DFT results

Co2RhNi2Al5 (Amm2), +1% biaxial strain in the (010) plane; DFT-PBEsol (remark: doubtful: the k-mesh, or the interpolation on it, may be too coarse); density of states within about 0.2 eV of the Fermi energy 0.547 states/eV per atom
Au4MnTe4 (I-42m); SCAN; density of states within about 0.2 eV of the Fermi energy 0.415 states/eV per atom; spin polarization P close to the Fermi level 19.09 %; largest local spin magnetic moment μ_spin 4.240 μ_B
FeBSi (#12); BEEF-vdW; density of states within about 0.2 eV of the Fermi energy 0.290 states/eV per atom; spin polarization P close to the Fermi level -55.15 %; largest local spin magnetic moment μ_spin 0.623 μ_B
RhPt₂CoFe₆ (#99); DFT-r2SCAN; density of states within about 0.2 eV of the Fermi energy 0.580 states/eV per atom; spin polarization P close to the Fermi level -50.81 %; largest local spin magnetic moment μ_spin 3.256 μ_B
LiAg₉ (#83), fixed Ag₉Cu cell; DFT-r2SCAN; density of states within about 0.2 eV of the Fermi energy 0.263 states/eV per atom
Ta3WSe6 (R3); TM (remark: doubtful: the average over energy may be far from the value at the Fermi level itself, and can even change the other way); density of states within about 0.2 eV of the Fermi energy 0.604 states/eV per atom
AlPdTi (#194); DFT-HSE06; density of states within about 0.2 eV of the Fermi energy 0.457 states/eV per atom
PbMgBa₆O₂ (#225); DFT-HSE06; density of states within about 0.2 eV of the Fermi energy 0.826 states/eV per atom
VTiTaGe3 (Imm2), at 10 GPa; LAK; density of states within about 0.2 eV of the Fermi energy 0.651 states/eV per atom
WIr4 (I4/m); DFT-PBEsol; density of states within about 0.2 eV of the Fermi energy 0.830 states/eV per atom
Co₂Fe₇ (#164); DFT (LDA); density of states within about 0.2 eV of the Fermi energy 0.766 states/eV per atom; spin polarization P close to the Fermi level 15.92 %; largest local spin magnetic moment μ_spin 2.464 μ_B
SrMoS3 (Pm-3m), at 6 GPa; r²SCAN+SOC; density of states within about 0.2 eV of the Fermi energy 0.460 states/eV per atom
Rh₅Ge (#12), under 9 GPa; vdW-DF3-opt2; density of states within about 0.2 eV of the Fermi energy 1.120 states/eV per atom
FeHfSr₂O₆ (#225); rMS-RPBEl; density of states within about 0.2 eV of the Fermi energy 0.398 states/eV per atom; spin polarization P close to the Fermi level -100 %; largest local spin magnetic moment μ_spin 1.655 μ_B
Ti₃ZrHf₂Ge₂Si (#38); DFT-r2SCAN; density of states within about 0.2 eV of the Fermi energy 0.498 states/eV per atom
Ag7Al3 (C2/m), +2.25% shear strain between [001] and [010]; DFT (LDA) (remark: doubtful); density of states within about 0.2 eV of the Fermi energy 0.241 states/eV per atom